Calculated properties

Crystal; Space group; Case; Functional; Remark; Result
K2NaInP2; Ibam; free holes; HSE06 with spin–orbit coupling; -; "thermopower at 300 K for a doping level of 1e+18 cm⁻³ 592 μV/K; thermopower at 300 K for a doping level of 1e+19 cm⁻³ 395 μV/K; thermopower at 300 K for a doping level of 1e+20 cm⁻³ 205 μV/K; thermopower at 300 K for a doping level of 1e+21 cm⁻³ 78 μV/K"
HfTi2N4; Cmcm; -; r2SCAN with spin–orbit coupling; The undoped crystal's own electrons and holes change the coefficient by 10 μV/K or more up to 10²¹ per cm³ at 300 K, up to 10²¹ at 600 K and up to 10²¹ at 900 K, and the second set's often at heavier doping and lower temperature too. Those values hang on the overlap, and on giving electrons and holes the same relaxation time. r2SCAN can close a real gap. HSE06 gives these bands no gap; "relaxation-time-normalized electrical conductivity of the undoped crystal parallel to the c axis at 300 K 41 ×10¹⁸ per Ω m s; relaxation-time-normalized electrical conductivity of the undoped crystal parallel to the c axis at 600 K 41 ×10¹⁸ per Ω m s; relaxation-time-normalized electrical conductivity of the undoped crystal parallel to the c axis at 900 K 41 ×10¹⁸ per Ω m s"